DFT results

compound, symmetry, case, functional, result
Sn5SeS4, Ama2, "temperature: 600, bands: hse06, carriers: holes, doping: 19", perturbation theory (r2SCAN), high-frequency dielectric constant used as input to AMSET 11.9
Pd6Zn7, Immm, -, DFT-PBEsol, line resistivity at 8 nm linewidth and 300 K (square cross-section) 13.4 μΩ cm